| compound | space group | functional | remark | harmonic average of the effective mass of holes over crystal directions [m0] |
|---|---|---|---|---|
| MgNa2SnS4 | I-4 | vdW-DF3-opt2 | doubtful: it relaxed to a cell whose proportions differ from the given one's by over 8% | 0.720 |
| CaGa2P2O7 | R32 | r²SCAN | - | 1.837 |